Calculated properties

Crystal  Symmetry  Method  Remark  Energy of mixing from CaAg2Se4 and MgAg2Se4 in the I41/a structure [meV/atom]
CaMgAg4Se8  I-4, No. 82  r2SCAN+SOC  doubtful: the cell and its end members may not have kept one structure  2.671